Task: estimate the r2SCAN+rVV10 result for the reaction Ga-O + H2 → Ga-H + H-O of one molecule with one Ga-O bond in amorphous phase of Ga2O3 (at one 1.78 Å bond picked for a low transition state and for a low product, with the attacked Ga bonded to 4 O, and the leaving O to 2 Ga at an angle of 140° to the bond, in the product) (remark: a learned potential made the glass; other bonds change too; reducing the cations instead may be far more favourable; the attacked bond doesn't fully break).
Answer: distance from the attacked Ga to the leaving O 1.95 Å, distance from the attacked Ga to the molecule's attacking H 1.55 Å, distance from the molecule's attacking H to the transferred H 3.40 Å and distance from the leaving O to the transferred H 0.97 Å